Calculated properties

formula & space group & method & real part of the dielectric constant at a wavelength of 633 nm & Im(ε) at 633 nm \\
\hline
La₃P₂ & P3̄m1 & r²SCAN+rVV10 & 3.9 & 3.6 \\